Task: estimate the r²SCAN+rVV10 result for CdSn5O6 (Cm) (remark: doubtful: it includes the strain energy of another functional's geometry).
Answer: energy of formation -1.4 eV/atom